{"compound": "hexagonal Mg2Ni", "space_group": "P6222, No. 180", "method": "r²SCAN", "optical dielectric constant (real part, 633 nm)": -1.4}